DFT results

We ran DFT-LDA on PbZrSr2O6 in P4/mmm and found that its formation energy is -2.93 eV per atom. When InBPAs in Pmm2 is calculated with GGA-PBE, the formation energy is 0.14 eV per atom. When ordered ReS0.75Se0.75Te0.5 in P3m1 is calculated with rev-vdW-DF2, the formation energy is -0.11 eV per atom. When CoRuTa2 in P4/mmm is calculated with MACE-MPA-0 (machine-learned potential) (remark: not the ground state), the formation energy is -0.22 eV per atom. When NbLiS2 in P-6m2 is calculated with SevenNet-0 (machine-learned potential), the formation energy is -1.03 eV per atom. When Sn2STe in P4/mmm is calculated with r2SCAN meta-GGA, the formation energy is -0.24 eV per atom. We ran PET-OMAD-S+D3(BJ) (machine-learned potential) on zinc silicon nitride (ZnSiN2) in P3m1 and found that its formation energy is -0.69 eV per atom. We ran DFT-LDA on AlB2Sb3 in Cmcm (remark: doubtful: it includes the strain energy of another functional's geometry) and found that its formation energy is 0.82 eV per atom. When ordered GeS0.8Se0.2 in Immm is calculated with GGA-PBE, the formation energy is -0.20 eV per atom. When PtRu2 in C2/c is calculated with PET-MAD-S 1.6 (machine-learned potential), the formation energy is 0.01 eV per atom. When BiCs2SbO4 in C2 (C2 ordering, 33% unlike pairs) is calculated with r2SCAN meta-GGA (remark: doubtful: it includes the strain energy of another functional's geometry), the formation energy is -1.58 eV per atom. We ran r2SCAN meta-GGA on GaCdS2Cl in P2/m and found that its formation energy is -0.70 eV per atom.